Simulation summary

cubic SrHg₃Ti₄O₁₂ (Im-3) was studied in HSE06, where its computed energy gap equals 3.06 eV. Within HSE06, tetragonal Li₂CaGeO₄ (I-42m) is found to have a computed energy gap of 6.17 eV. Within HSE06, orthorhombic Hf₂TiO₆ (Pbca) is found to have a computed energy gap of 4.30 eV. orthorhombic Na₄Li₃Ba₈AgTe₈F₈ (Pmm2) was studied in HSE06, where its computed energy gap equals 3.23 eV. monoclinic CsSi (C2/c) was studied in HSE06, where its computed energy gap equals 2.12 eV. Within HSE06, trigonal Ba₂AlNbO₆ (P-3m1) is found to have a computed energy gap of 4.28 eV. alpha-Mg₃As₂ (spin-restricted) was studied in r²SCAN+rVV10, where its computed energy gap equals 1.80 eV. In experiments on Mg3As2 (cubic, Ia-3), the band gap is 2.6 eV. trigonal Ba₈ScHf₃Ta₄O₂₄ (P3m1) was studied in r2SCAN, where its computed energy gap equals 0.16 eV. Within HSE06, trigonal Mg₉Hg₈Br₁₈ (P-31m) is found to have a computed energy gap of 1.05 eV. Ag2BiCu4O8 (C2/m) was studied in r2SCAN, where its computed energy gap equals 0.00 eV. triclinic Zn₃BeAlAsS₄ (P1) was studied in HSE06, where its computed energy gap equals 3.40 eV. monoclinic VSiO₃ (C2/c) was studied in HSE06, where its computed energy gap equals 3.45 eV. monoclinic NaTaSiO₅ (C2/c) was studied in HSE06, where its computed energy gap equals 5.49 eV. monoclinic Cu₁₆Zn₈InSn₇HTe₇Se₂₄ (Cm) was studied in HSEsol, where its computed energy gap equals 0.72 eV. LaIn3Te6 (P4/ncc) was studied in HSE06, where its computed energy gap equals 1.43 eV. Within evGW0, ZnAl2O4 spinel (Fd-3m) is found to have a computed energy gap of 7.58 eV.